Computed values

An O atom (bonded to 3 In and 1 Zn; 3.82 Å from the defect) at an O vacancy (charge +2; the missing O was bonded to 3 In and 1 Zn; nearest metals In at 2.3 Å, In at 2.5 Å, In at 2.6 Å, In at 2.8 Å and Zn at 2.9 Å) in amorphous ternary oxide containing indium and zinc in a mole ratio of 2 to 1 was studied in HSE06 on r2SCAN geometries (remark: such values missed their lab check; a learned potential made the glass; includes a lasting rearrangement of the glass), where its NQCC C_Q for ¹⁷O equals 2.64 MHz.
Within HSE06 + one-dimensional multiphonon theory, a substitutional Sc impurity at the Ce site (ScCe) in ceria (CeO2) (M_tot = 2 μ_B at q = +1, M_tot = 1 μ_B at q = 0) (remark: the same atoms are lower as another defect; the carrier changes its orbital on the way; from an extrapolated curve; such values missed their lab check badly, and real capture can be far faster) is found to have a σp(T = 300 K) for direct multiphonon capture of a hole at a defect of charge 0 of 1.3e-14 cm², a σp(T = 150 K) for direct multiphonon capture of a hole at a defect of charge 0 of 2e-14 cm², a σp(T = 450 K) for direct multiphonon capture of a hole at a defect of charge 0 of 1e-14 cm², a nonradiative hole capture coefficient at 300 K, direct multiphonon emission, for a centre initially in charge state 0 of 1.4e-07 cm³/s and an Ea(σp) near 300 K, q = 0 before capture of -0.02 eV.
An O atom (bonded to 1 In and 2 Zn; to 2 In and 2 Zn without the defect; 3.81 Å from the defect) at an O vacancy holding one H (charge +1; as H on metal; the missing O was bonded to 2 In and 1 Zn; nearest metals Zn at 1.8 Å, In at 2.0 Å, In at 2.3 Å, In at 3.2 Å and Zn at 3.5 Å) in amorphous ternary oxide containing indium and zinc in a mole ratio of 1 to 2 was studied in DFT-r2SCAN (remark: such values missed their lab check; a learned potential made the glass), where its NQCC C_Q for ¹⁷O equals 3.41 MHz and its asymmetry parameter of the nuclear quadrupole interaction equals 0.72.
A Zn atom (neighbours O at 1.93, 2.02 and 2.06 Å; H at 1.63 Å; nearest metal Zn at 3.20 Å; 1.63 Å from the defect) at an O vacancy holding one H (charge -1; as H on metal; the missing O was bonded to 2 In and 2 Zn; nearest metals Zn at 1.7 Å, In at 1.9 Å, Zn at 2.2 Å, In at 2.4 Å and Zn at 3.3 Å) in In-Ga-Zn oxide (amorphous, 3:1:1 metal atomic ratio) was studied in r2SCAN ΔSCF (remark: not checked against measurements; a learned potential made the glass; it may ionize in a larger cell; metals trap two of the electrons, and in HSE06 such forms are almost never as stable as charge +1; without the cell's charged background, about 0.2 eV higher per unit of positive charge), where its zinc 2p core-level binding energy minus its mean value in the film without defects equals 0.18 eV.
Migration of the Cl interstitial in cubic TiC (Fm-3m) (in its stable configuration Cl displaces C and occupies its site, at the highest-energy transition state for 3D diffusion, Cl coordinated by 4 Ti and 2 C, host C off its regular sites) was studied in DFT-r2SCAN (remark: rough, from a coarse k-mesh), where its defect relaxation volume equals 29.4 Å^3.
Within DFT-r2SCAN, an O atom (bonded to 3 In and 1 Zn; 3.41 Å from the defect) at interstitial H (charge -1; as a hydroxyl; nearest metals Zn at 2.2 Å, In at 2.3 Å, In at 2.6 Å, In at 2.8 Å and In at 3.4 Å) in amorphous ternary oxide containing indium and zinc in a mole ratio of 5 to 1 (remark: not checked against measurements; a learned potential made the glass; it may ionize in a larger cell; metals trap two of the electrons, and in HSE06 such forms are almost never as stable as charge +1; without the cell's charged background, about 0.2 eV higher per unit of positive charge; with the core hole its sign may differ) is found to have an initial-state chemical shift of the O 1s binding energy from its mean in the defect-free film of 0.33 eV and an initial-state ΔBE(O 1s) vs. the same atom without the defect of -0.21 eV.
Within PBEsol on HSE06 geometries, the F interstitial (F_i) in monoclinic ZnGaInO4 (P2/m) (Ga and Zn ordered in rows, charge +2, spin 3/2, about Cs symmetry, nucleus: In with 6 O at 2.14 to 2.25 Å, 7.38 Å from the atom with the most spin, mean of 2 alike) is found to have a site spin magnetisation (Voronoi-cell integration) of 0.000 electrons.
Within ωB97M-V/C-PCM//B3LYP-D4, the cleavage of the Ge–Ge bond in the Ge cluster model Ge(GeH3)2(OH)-GeH3 by aqueous NH2O⁻ (plus 3 explicit H2O, etchant conc. 1 M, proceeding associatively) (remark: this method missed its lab check) is found to have a relative Gibbs energy of the pre-reactive complex (25 °C, separated reactants as zero) of -4.5 kJ mol⁻¹, a ΔG_TS1 referenced to the separate reactants (Ge–O bond making and H transfer, T = 25 °C) of 18.0 kJ mol⁻¹, a Gibbs energy change from the separated reactants to the first intermediate (adduct) at 25 °C of 9.2 kJ mol⁻¹, a G_rel of intermediate 2 after bond scission and attachment of a new group to the center (25 °C, reference: separated reactants) of 40.0 kJ mol⁻¹, a free energy of the third activated complex (H transfer) relative to the sum of the individual reactant free energies at 25 °C of 65.7 kJ mol⁻¹ and a Gibbs free energy change from the separated reactants to the product complex at 25 °C of 6.1 kJ mol⁻¹.
Within PBEsol ΔSCF on r2SCAN+rVV10 geometries, a Zr atom (in C9H24N3Zr; bonded to 3 N, and to 2 O of the surface) of the adsorbed product of the step O-H* + Zr(NEtMe)4 → O-Zr(NEtMe)3* + HNEtMe on amorphous Ta2O5 with 4.7 OH per nm² (coverage 0.79 per nm²) (remark: its lab check passed, but had no case like this; one small patch, and a learned potential made the glass; the surface is metastable, as it has a lower form; its calibration, in a metal, may not carry over; the product may have lower forms; less sure for a transition metal in a compound) is found to have a binding energy Eb of the zirconium 3d5/2 level with respect to the vacuum level of the surface without adsorbates (calibrated to one measured line) of 184.99 eV.
Migration of the Pd interstitial in cubic TaC (Fm-3m) was studied in PBEsol on r2SCAN geometries (remark: not checked against measurements), where its migration barrier in all three dimensions equals 2.52 eV, its solution energy at the highest saddle point, relative to bulk Pd equals 10.91 eV, its energy of the true interstitial relative to the lowest-energy configuration, in which it occupies a host site equals 0.53 eV and its direct interstitial hopping barrier (no intermediate substitutional configuration) equals 1.99 eV.
Within DFT-r2SCAN, N at a vacancy of Pd near Pd on Al's site in trigonal Al3Pd2 (P-3m1) (on one Al 2d site) is found to have a distance from the N defect atom to the nearest Pd site of the perfect lattice of 1.37 Å.
Within rev-vdW-DF2, the reaction H2* → 2 H* on Co/Si-terminated CoSi(100) precovered with 13.7 Si per nm² (surface cell area 1.17 nm²) (remark: this method missed its lab check on clean surfaces' barriers) is found to have an activation energy from the adsorbed reactant of 0.63 eV, a reverse activation barrier from the separately adsorbed products of 1.55 eV and a transition-state level on the energy profile, with the gas-phase reactant as zero of 0.57 eV.
Within HSE06-D3(BJ) on r2SCAN+rVV10 geometries, one N atom on free-standing monolayer h-BN with a six-atom hole (one ring) whose 6 rim atoms each carry one H (at its deepest site) (remark: a lower state that displaces an atom of the sheet isn't counted) is found to have a total spin magnetic moment of 1 μ_B and a calculated E_gap(Γ) for a sheet supercell of 72 atoms of 3.36 eV.
aqueous Cd-S scission with HCl as the etching species (Cd(OH)(H2O)2-SH cluster for CdS) (3 extra explicit H2O, [preassociated etchant] = 1 M, via initial coordination of the entering group to the metal) was studied in PBE0-D3(BJ)/SMD//B3LYP-D4 (remark: this method missed its lab check; the change with temperature is unreliable; the metal has fewer neighbors than in many solids, so may react far more easily than its film; the metal may hold too few waters; ωB97M-V's barriers on metals are below measured ones), where its common logarithm of the transition-state theory (TST) rate per bond per second with 1 molar pre-associated etchant at 80 °C equals 2.9.
A vacant O site next to a substitutional Al impurity at the Hf site (VO–AlHf) in monoclinic HfO2 (P2_1/c) (O site type: 3 × Hf at mean 2.08 Å, spin polarization 1 μB at q = 0 and 0 μB at q = -1, metastable minimum used for q = -1) was studied in DFT-HSE06, where its mass-weighted displacement ΔQ between charge states 0 and -1 equals 3.22 amu^½ Å and its maximum ionic displacement between the 0 and -1 charge states equals 0.21 Å.
A substitutional Rh impurity at the N site (RhN) in tetragonal TaTiN2 (I4_1/amd) (ordered alloy) was studied in DFT-r2SCAN (remark: not checked against measurements), where its dissolution energy of Rh with bulk Rh and N2 as reference states equals 5.83 eV.
the transition state of the gas-phase protolysis WH2Cp2 + CH3C(O)OH → WH(CH3C(O)O)Cp2 + H2 (singlet path) was studied in ωB97X-D3(BJ), where its H–H bond-forming distance equals 0.78 Å and its Mayer bond order of the nascent H–H bond equals 0.80.
Within LC-ωPBE, a Si dangling bond (backed by two Si and one O) near the interface of Al2O3 on Si(001) (0.6 Å into the Si from interface 2, the lower (001) face of Si against Al2O3, total charge 0, reaction: Si• + HCl → Si-Cl + H) (remark: one path at one site in one model; the released atom ends up bonded, not free; an end point may not be fully relaxed; more than one step, with one saddle converged; not checked against measurements) is found to have a transition-state energy relative to the isolated neutral dangling bond and gas-phase HCl of 1.03 eV.
Within G0W0@ωB97X-D3(BJ)//ωB97X-D3(BJ), gaseous RhCl2(NH2) (name: amidodichlororhodium) (remark: not checked against measurements; a ground state's spin is unsure) is found to have an EB of occupied level 1 (numbered from the HOMO, degenerate levels grouped) of 9.3 eV, an EB of occupied level 2 (numbered from the HOMO, degenerate levels grouped) of 9.3 eV, an EB of occupied level 3 (numbered from the HOMO, degenerate levels grouped) of 10.2 eV, an EB of occupied level 4 (numbered from the HOMO, degenerate levels grouped) of 11.1 eV, an EB of occupied level 5 (numbered from the HOMO, degenerate levels grouped) of 11.9 eV and an EB of occupied level 6 (numbered from the HOMO, degenerate levels grouped) of 12.0 eV.
Within r2SCAN+rVV10, the reaction Si-O + H2O → Si-OH + H-O of one molecule with one Si-O bond in amorphous TiSi2O6 (at one 1.61 Å bond picked as typical, with the attacked Si bonded to 4 O, and the leaving O to 1 Si and 1 Ti at an angle of 139° to the bond, at the transition state) (remark: a learned potential made the glass; other bonds change too; the attacked bond doesn't fully break; a higher saddle may lie on the way) is found to have a QTAIM charge of the attacked Si center of 3.25 e, an AIM charge on the departing oxygen atom of -1.43 e, a Bader charge of the oxygen from the molecule of -1.42 e and a partial charge (Bader) on the transferred H of 0.69 e.
Within DFT-r2SCAN, an O atom (bonded to 2 In and 2 Ga; to 1 In and 2 Ga without the defect; 2.47 Å from the defect) at interstitial H (charge -1; as H on metal; nearest metals Ga at 1.7 Å, In at 2.0 Å, Ga at 2.6 Å, In at 3.6 Å and Ga at 3.7 Å) in amorphous In-Ga oxide (In:Ga = 3:1) (remark: such values missed their lab check; a learned potential made the glass; usually not the lowest form at this charge) is found to have a NQCC C_Q for ¹⁷O of 2.97 MHz and an asymmetry parameter of the nuclear quadrupole interaction of 0.64.
Within r2SCAN+rVV10, a slab model of the monoclinic ZrO2 (-111) surface (P21/c, free-standing, 6 cation layers) (no surface passivation, Sr incorporated on Zr sites of the second cation layer from the top, 1 per 44 Å² cell along with 1 oxygen vacancy) (remark: not checked against measurements; includes a move of the O vacancy to the surface) is found to have an average change in bond vectors upon doping, cation layer 1 counted from the surface near the dopants of 0.82 Å, an average change in bond vectors upon doping, cation layer 2 counted from the surface near the dopants of 0.44 Å, an average change in bond vectors upon doping, cation layer 3 counted from the surface near the dopants of 0.13 Å, an average change in bond vectors upon doping, cation layer 4 counted from the surface near the dopants of 0.06 Å, an average change in bond vectors upon doping, cation layer 5 counted from the surface near the dopants of 0.03 Å and an average change in bond vectors upon doping, cation layer 6 counted from the surface near the dopants of 0.02 Å.
Within transition-state theory on PBEsol, H/1T-PtSe2 monolayer (single adatom) (remark: the same calculation in r2SCAN+rVV10 missed its lab check on barriers; the prefactor is assumed, and may be tenfold off) is found to have a per-path rate constant for hopping in the lowest-barrier direction at 25 °C of 690 s⁻¹, a per-path rate constant for hopping in the lowest-barrier direction at 100 °C of 86000 s⁻¹, a per-path rate constant for hopping in the lowest-barrier direction at 250 °C of 2.3e+07 s⁻¹ and a per-path rate constant for hopping in the lowest-barrier direction at 400 °C of 5.5e+08 s⁻¹.
the gas-phase dissociation Sn(MeCp)2 → Sn(MeCp) + MeCp was studied in r2SCAN-D4//ωB97X-D3(BJ) (remark: not checked against measurements), where its bond cleavage energy at 0 K equals 2.51 eV.
Within r2SCAN+rVV10//rev-vdW-DF2, SiF(ads) on Si-terminated t-WSi2(112) (Cl precoverage = 4.8 nm⁻²) (surface cell area 1.24 nm²) (remark: the same calculation in rev-vdW-DF2 missed its lab check on clean surfaces) is found to have a formation energy w.r.t. HF(g) + SiH4(g) + H2(g) of -1.61 eV.
the NH3-assisted hydrolysis of the Si–H bond in Si(OH)3-H in aqueous solution (plus 3 explicit H2O, etchant conc. 1 M, proceeding associatively) was studied in ωB97M-V/SMD//B3LYP-D4 (remark: this method missed its lab check), where its Gibbs free energy change from the separated reactants to the product complex at 25 °C equals -59.1 kJ mol⁻¹.
Within rev-vdW-DF2, the band of the bend of OH bonded to Si (mixed with the Si-O stretch of OH bonded to Si; 3 modes per cell) at the reacting site after the step Al-O-H* + HfCl4 → Al-O-HfCl3* + HCl (earlier: AlMe3 monomer binds at O-H and loses Me as CH4, then H2O replaces the grafted group's Me with OH, releasing CH4 (twice)) on α-cristobalite SiO2(101) slab bearing 4.9 single silanols (≡Si-OH) per square nanometer of surface (cell area 1.6 nm²) (remark: such values missed their lab check in r2SCAN+rVV10; the product may have lower forms) is found to have a harmonic band position averaged over modes with intensities as weights of 869 cm⁻¹.
An O atom (in C5H7O2; bonded to C, and to Al of the surface; accepting an H bond from O; O-C 1.28 Å, O-surface Al 1.86 Å) of reacted acetylacetone (enol) (split into C5H7O2 (on Al) and H (on O)) on hydroxylated α-Al2O3(1-102), with 4.1 terminal OH and 4.1 bridging OH per nm² (coverage 0.82 per nm²) was studied in r2SCAN ΔSCF on r2SCAN+rVV10 geometries (remark: not checked against measurements; other products may be lower), where its O 1s binding energy minus that of O bonded to C in gaseous acetylacetone equals -0.27 eV, its initial-state part of the O 1s shift (relative to O bonded to C in gaseous Hacac) equals 0.71 eV and its O 1s CLS, final-state (screening) term, relative to O bonded to C in gaseous Hacac equals -0.98 eV.
the complex formation equilibrium [In(H2O)6]³⁺ + C6H18N4 ⇄ [In(C6H18N4)(H2O)2]³⁺ + 4 H2O in aqueous medium (ligand, in any protonation state: triethylenetetramine) was studied in PBE0-D3(BJ)/SMD//B3LYP-D4 with no outer waters (remark: the same calculation in ωB97M-V/SMD missed its lab check; the method's mean absolute error on like measurements is 10.0 log units), where its log K for binding at 25 °C equals 36.5.
Within DFT-HSE06, In on Hf's site near the interface of amorphous HfO2 on amorphous InGa3Zn2O8 (1.5 Å into the amorphous HfO2 from interface 1, at a site bonded to 5 O) (remark: one site in one model; this method missed its lab check) is found to have an isotropic 17O hyperfine parameter at the most spin-polarized atom in charge state 0 of -45.4 MHz.
The reaction SbH* → Sb* + H* (decomposition of an adsorbed fragment; the group's H moves to a surface Ge atom that is two bonds from its site) bridging the two atoms of one dimer (Ge and Ge) on otherwise clean Si(001)-2×1, with its top layer of Ge (2.36 nm² cell) was studied in rev-vdW-DF2//r2SCAN+rVV10 (remark: r2SCAN+rVV10 missed its lab check on barriers; a spin crossing wasn't calculated; the path was followed in a higher electronic state), where its reaction barrier equals 0.71 eV and its reverse activation barrier Ea,r equals 0.49 eV.
the gas-phase dissociative ionization e⁻ + Si(OH)2(OEt)2 → Si(OH)2(OEt)⁺ + OEt + 2 e⁻ was studied in CCSD(T)//ωB97X-D3(BJ) (remark: not checked against measurements; a structure keeps a stray imaginary mode), where its thermodynamic threshold energy at 0 K equals 11.75 eV.